Calculated properties

According to r²SCAN, NbAl3 (niobium trialuminide) in I4/mmm, tetragonal (D022 structure, uniaxial tension along [001] at a constant hydrostatic pressure of 4 GPa, all other stress components relaxed, stress and strain measured from the hydrostatic state) has a volume strain ε_V in tension at ε = 1% of 0.7 %, a volume strain ε_V in tension at ε = 2.5% of 1.8 %, a volume strain ε_V in tension at ε = 5% of 3.7 %, a volume strain ε_V in tension at ε = 7.5% of 5.7 %, a volume strain ε_V in tension at ε = 10% of 7.8 % and a volume strain ε_V in tension at ε = 12.5% of 9.9 %. According to PBEsol ΔSCF on r2SCAN+rVV10 geometries, a C atom (bonded to 2 H, N and C; C-N 1.46 Å, C-C 1.53 Å; one of 3 alike) of intact adsorbed Hf(NEtMe)4 on α-cristobalite SiO2(101) with 4.9 F per nm² (coverage 0.61 per nm²) (remark: its lab check passed, but had no case like this) has a C 1s core ionization energy (relative to the vacuum level of the surface with no adsorbate, calibrated using one experimental peak) of 291.33 eV. According to harmonic transition-state theory on r2SCAN+rVV10//rev-vdW-DF2, bond cleavage in HCOOH* to yield CHOH* and O* on Mo(110) with an acetylacetonate adlayer of 2.3 ligands nm⁻² (1.75 nm² cell, acac: acetylacetonate) (remark: the same calculation in rev-vdW-DF2 missed its lab check on clean surfaces' barriers; the layer has a lower arrangement that the search missed) has a lg(k_fwd/s⁻¹) at 200 °C of 10.4, a lg(k_fwd/s⁻¹) at 300 °C of 10.9, a lg(k_fwd/s⁻¹) at 400 °C of 11.2 and a common logarithm of the rate constant of the back reaction in s⁻¹ per site, at 300 °C and unit coverages of -4.4. At the rev-vdW-DF2 level, OH adsorbed on Rh(211) precovered with 1.7 (EtCp) per nm² (1.78 nm² cell) (remark: this method missed its lab check on clean surfaces) shows a formation energy relative to H2O(g) and H2(g) of -0.57 eV. At the PBE0-D3(BJ) on r2SCAN+rVV10 geometries level, the reaction Al-O + H2 → Al-H + H-O of one molecule with one Al-O bond in amorphous LaAlO3 (at one 1.78 Å bond picked as typical, with the attacked Al bonded to 4 O, and the leaving O to 2 Al and 1 La at angles of 114° and 122° to the bond) (remark: a learned potential made the glass) shows a calculated E_g(Γ) before the molecule arrives of 5.87 eV, a calculated cell bandgap at the Γ point with the molecule adjacent, prior to reaction of 5.91 eV, a calculated E_g(Γ) at the transition state of 5.89 eV and a calculated Γ–Γ gap of the periodic cell in the product configuration of 5.86 eV. According to TASK on r2SCAN geometries, InSb:Se (F-43m, N_Se = 4.5×10²⁰ cm⁻³, 3.12% of Sb sites) (non-SOC calculation, ordered array of charge-neutral dopants, undoped r2SCAN+rVV10 cell parameters) (remark: the same calculation in HSE06 missed its lab check) has a calculated band-gap change ΔE_g for jellium electron doping of the pure host to the same carrier concentration of -0.009 eV. At the optB88-vdW//rev-vdW-DF2 level, the CH3 adsorbate on the IrAl(110) slab with mixed Al–Ir termination and a pre-existing Al adlayer of 3.9 atoms/nm² (supercell area of 1.02 nm²) (remark: the same calculation in rev-vdW-DF2 missed its lab check on clean surfaces) shows an adsorption energy ΔE_ads (exothermic negative) of -2.94 eV and a shift in adsorption energy vs. the clean surface (positive if weaker) of -0.94 eV. At the HISS level, Pd on In's site in zinc-blende InP in F-43m (net spin 2 μB at charge +1 and 3 μB at charge 0) (remark: the same atoms are lower as another defect; the spin is unsure; such values missed their lab check) shows an effective phonon energy at charge +1, +1/0 configuration coordinate of 15 meV, a Franck–Condon energy E_FC in final charge state 0, from the ground-state geometry of initial charge state +1 of 0.17 eV, a Huang-Rhys parameter for charge state 0, from the relaxed geometry of charge state +1 of 8.8, an effective phonon energy at charge 0, +1/0 configuration coordinate of 17 meV and an emission bandwidth at 0 K for electron capture by a center of charge +1 of 0.15 eV. According to CCSD(T)//ωB97X-D3(BJ), the gas-phase dissociative electron attachment e⁻ + PhNMe2 → C7H8N⁻ (SMILES C[N]c1ccccc1) + CH3 (parent molecule: N,N-dimethylaniline) (remark: not checked against measurements) has a minimum energy thermochemically required for the reaction at 0 K of 1.36 eV. At the RPBE//r2SCAN+rVV10 level, the ligand transfer F* + AlCl2(CH3) → Cl* + AlFCl(CH3), which hands Cl to a top In atom (originally bonded to 6 F) on InF3(01-12) (1.17 nm² cell) (remark: r2SCAN+rVV10 missed its lab check on barriers; no saddle was found; the barrier from the intact adsorbed state is unknown; the path is probably at a poor site) shows a max_(i<j) (E_j − E_i) along the reaction path, including desorption of 0.25 eV. At the DD-r2SCAN level, the F_O–V_O center in corundum (alumina) (spin state with total moment 0 μB for defect charge +3 and 1 μB for defect charge +2, metastable form of the defect at charge +3) (remark: the pair isn't bound at some charges) shows a charge-state transition level (3+/2+) referenced to the VBM of 4.11 eV and a charge-state transition level (3+/2+) under the CBM of 6.04 eV. At the transition-state theory on RPBE//r2SCAN+rVV10 level, the reaction Ga(CH3)2* → GaCH3* + CH3* (decomposition of an adsorbed fragment; the group's CH3 moves to a surface In atom that is three or more bonds from its site, and its Ga atom bonds to a surface N atom that is two bonds from its site) at two bonded surface atoms (In-H and N-Ga(CH3)2) on InN (10-10) surface, otherwise clean (1.61 nm² supercell) (remark: r2SCAN+rVV10 missed its lab check on barriers) shows a log10[k(400 °C)/s⁻¹] of 8.8, a log10[k(550 °C)/s⁻¹] of 9.5 and a log10[k(700 °C)/s⁻¹] of 9.9. At the DD-PBE0 on HSE06 geometries level, the In_Sn–In_Sn center in rutile tin dioxide (charge -1, spin 1/2, about Cs symmetry, nucleus: Sn with 6 O at 2.05 to 2.08 Å, 4.76 Å from the atom with the most spin, mean of 2 alike) (remark: the isotropic part lacks core polarization) shows an isotropic component of the tin-119 hyperfine tensor of 15.3 MHz and an A_dip(¹¹⁹Sn) (A∥ = A_iso + 2A_dip) of -0.97 MHz. According to PBEsol on HSE06 geometries, interstitial H (charge -1; 2.3 Å into the amorphous HfO2 from the interface; nearest its centre are H at 0.0 Å, Hf at 2.0 Å and Hf at 2.0 Å) in a stack of amorphous Al2O3 capped with amorphous HfO2 (remark: atoms' shifts narrowly missed their lab check; one small model of the interface) has a defect-induced Hf 4f XPS binding energy shift in the initial-state approximation for the one atom of the lower-valued of 2 types located 2.0 Å from the center of the defect of -0.46 eV, a defect-induced initial-state Hf 4f binding-energy shift for one atom 2.0 Å from the defect center (higher-valued of 2 site types at that distance) of -0.19 eV, a defect-induced O 1s XPS binding energy shift in the initial-state approximation for the one atom of the lower-valued of 2 types located 2.3 Å from the center of the defect of -0.43 eV, a defect-induced initial-state O 1s binding-energy shift for one atom 2.3 Å from the defect center (higher-valued of 2 site types at that distance) of -0.36 eV, a defect-induced O 1s XPS binding energy shift in the initial-state approximation for the one atom of the lower-valued of 2 types located 2.5 Å from the center of the defect of -0.30 eV and a defect-induced initial-state O 1s binding-energy shift for one atom 2.5 Å from the defect center (higher-valued of 2 site types at that distance) of -0.17 eV. At the LDA on rescaled PBEsol geometries level, cobalt as a solute on the (111) face of Cu (copper) in Fm-3m, cubic (non-reconstructed (557) slab, (100)-type close-packed steps, terraces 12.4 Å across, Co_ad in a terrace fcc site, line density 1/(7.6 Å) parallel to the step) shows a Co site moment, m(Co) of 1.8 μ_B. At the LDA level, vacancy-compensated Sc-doped Hf0.75Zr0.25O2 in the antipolar Pbca structure, 6.25% Sc on cation sites, 1.56% V_O on O sites (0 GPa, Hf23Zr7Sc2O63 quasirandom supercell, single configuration) (remark: not checked against measurements) shows a ΔE relative to the polar Pca2_1 phase of -15.0 meV per formula unit. At the HSE06 ΔSCF level, a Si atom (bonded to 1 O at 1.68 Å and 3 Si at 2.34 to 2.35 Å; 2.0 Å from the defect's centre; 0.7 Å into the Si from the interface) at a regular Si-Si bond with added H (charge +1; 0.1 Å into the Si from the interface) in a stack of (001)Si/SiO2 structure (remark: atoms' shifts narrowly missed their lab check; one small model of the interface; the passivant doesn't stay bonded at the defect; the named bond stays whole, and another breaks; the frozen core made Si's shifts 12% too large in test molecules) shows a ΔE_B(Si 2p) relative to the same atom in the defect-free system of 0.45 eV. According to HSE06-D3(BJ) on r2SCAN+rVV10 geometries, monolayer GaS on a polar monolayer of CuGaP2Se6 (√3×√3 on 1×1 cells, rotated by 30°, the polar layer strained to fit, the polar layer's dipole away from GaS, which lies on its side without the Cu) (remark: not checked against measurements) has an electrostatic potential difference (top vacuum minus bottom vacuum) of -0.362 V. At the level of a collision-limit estimate on ωB97M-V//PBE0-D3(BJ), the gas-phase reaction ZrCpCl3 → ZrCl3 + Cp (remark: not checked against measurements) shows a log10 of an upper bound on the high-pressure rate constant in s⁻¹ at 200 °C of -26.0, a log10 of an upper bound on the high-pressure rate constant in s⁻¹ at 300 °C of -18.1 and a log10 of an upper bound on the high-pressure rate constant in s⁻¹ at 400 °C of -12.5. According to GGA-PBEsol, the band of the symmetric In-C stretch of CH3 bonded to In (one mode per cell) at the reacting site after the step InMe3 → InMe2* + Me* on Ru(0001) (clean) (1.0 nm² surface cell) (remark: the product may have lower forms) has a mean length of the bonds involved in the stretch of 2.181 Å. At the HSE06 on r2SCAN geometries level, an O atom (bonded to 1 In and 2 Ga; to 1 In and 3 Ga without the defect; 3.20 Å from the defect) at an O vacancy (charge +2; the missing O was bonded to 2 In and 1 Ga; nearest metals In at 2.1 Å, Ga at 2.2 Å, In at 2.5 Å, In at 2.9 Å and In at 3.1 Å) in amorphous InGaO_x (In/Ga = 1/2) (remark: such values missed their lab check; a learned potential made the glass; includes a lasting rearrangement of the glass; the sign means little, as η is near 1) shows a ¹⁷O quadrupole coupling constant (C_Q) of 3.96 MHz. At the PBEsol on r2SCAN geometries level, K on Ta's site in TaN in P-62m (the lowest of the inequivalent sites) (remark: not checked against measurements; may not be converged with the cell's size) shows a solution energy of K relative to bulk K and bulk Ta of 4.98 eV. According to transition-state theory with Eckart tunneling on ωB97M-V//ωB97X-D3(BJ), the gas-phase reaction Mo((CH3)3CN)2(N(CH3)2)2 + SiH3OH → Mo((CH3)3CN)2(N(CH3)2)(OSiH3) + HN(CH3)2 (second reactant: a molecular model of a lone silanol, in its smallest model; surface modeled: silica) (remark: not checked against measurements; overstated, as the saddle lies below the reactants) has a log10(k_∞/k_coll) at 100 °C of -5.7, a log10(k_∞/k_coll) at 200 °C of -5.9, a log10(k_∞/k_coll) at 300 °C of -6.1 and a log10(k_∞/k_coll) at 400 °C of -6.2. According to HSE, Ru on Zn's site in wurtzite ZnO in P63mc (remark: less sure for a partly filled d or f shell; the host's gap may be too narrow) has a charge-state transition level (2+/1+) referenced to the VBM of 1.81 eV and a charge-state transition level (2+/1+) under the CBM of 0.73 eV. According to B3LYP-D4/C-PCM, the second TS in the neutral hydrolysis of the Si-N linkage of the Si(NH2)3-NH2 silicon nitride cluster in water (2 further explicit waters, in pure water, associative path; at this point: Si-N breaks) has an internuclear distance of the scissile Si–N bond to the leaving group of 2.570 Å and a magnitude of the unstable-mode frequency of 120 cm-1. At the PBE0-D3(BJ)/SMD//B3LYP-D4 with no outer waters level, the aqueous complexation reaction [In(C3H4N2)2(H2O)4]3+ + C3H4N2 = [In(C3H4N2)3(H2O)3]3+ + H2O (ligand, in any protonation state: imidazole) (remark: the same calculation in ωB97M-V/SMD missed its lab check; the method's mean absolute error on like measurements is 10.0 log units) shows a log K for binding at 25 °C of 5.8. According to rev-vdW-DF2 on r2SCAN+rVV10 geometries, the reaction Si-Si + HCl → Si-Cl + H-Si of one molecule with one Si-Si bond in amorphous SiOₓ with x = 1.75 (modelled as Si40O70) (at one 2.38 Å bond picked as typical, with the attacked Si bonded to 3 O and 1 Si, and the leaving Si to 3 O and 1 Si at angles of 107°, 108° and 118° to the bond) (remark: barely checked against measurements; the glass is a bond-switching model; other bonds change too; probably about 0.2 eV too low, to judge by coupled cluster on molecules) has a TS energy (relative to the isolated molecule and bare glass) of 1.59 eV and an activation energy E_a from the lowest-energy pre-reaction state at the bond of 1.60 eV. At the r²SCAN level, Ag_i at the Zn-terminated core of the 30° Shockley partial in ZnS (zinc sulfide) in F-43m, cubic (Burgers vector 1/6⟨112⟩, line along ⟨110⟩, glide plane (111), core structure: glide set, unreconstructed, one defect per 15.2 Å of line) (remark: this method missed its lab check in Si) shows an E_b to the dislocation (q = 0, E_b > 0 attractive) of 1.65 eV. At the r2SCAN + T-matrix and Boltzmann transport level, the Ir_Ga defect in monoclinic gallium oxide (oct. Ga site, uncharged, defect conc. 1E20/cm³, cell edges a > c > b) (remark: this method missed its lab check) shows a lattice thermal conductivity κ_lat in the [100] direction at 300 K of 12.9 W/(m·K), a κ_L along b at 300 K of 20.7 W/(m·K) and a phonon thermal conductivity normal to the (001) plane at 300 K of 16.6 W/(m·K). According to rev-vdW-DF2//r2SCAN+rVV10, the reaction Ti(OiPr)2* + iPrOH(g) → Ti(OiPr)3* + H* (on O) at a top Ti atom (originally bonded to 5 O) on (110) face of rutile TiO2 without adsorbates (1.15 nm² supercell) (remark: not checked against measurements; a state may be metastable; sensitive to the slab's thickness) has a reaction energy of the ligand's uptake of -1.27 eV. According to rev-vdW-DF2 + harmonic transition-state theory, outward N migration at ferromagnetic Ni(111) (weakest-bound of 2 N adatoms per supercell (4.2 atoms/nm²), from its preferred site 2.15 to 4.3 Å below the surface to its preferred subsurface site in the top 2.15 Å, others still adsorbed) (remark: not checked against measurements) has a log₁₀(k/s⁻¹) at 200 °C of -5.1, a log₁₀(k/s⁻¹) at 300 °C of -2.0 and a log₁₀(k/s⁻¹) at 400 °C of 0.3. At the r2SCAN ΔSCF on r2SCAN+rVV10 geometries level, an O atom (bonded to 2 Si and Ge of the surface) of reacted O2 (split into O (on Si) and O (on Ge and Si)) on bare Si0.5Ge0.5(100) in the p(2×2) buckled-dimer reconstruction (surface coverage 0.82 nm⁻²) (remark: not checked against measurements; one random arrangement of the alloy; other products may be lower) shows an E_B(O 1s) − E_B(O 1s of O bonded to 2 H in gas-phase H2O) of -3.31 eV, an O 1s CLS in the initial-state approximation, relative to O bonded to 2 H in an isolated H2O molecule of 1.47 eV and a core-hole screening part of the O 1s CLS relative to O coordinated to 2 H in an isolated H2O molecule of -4.78 eV.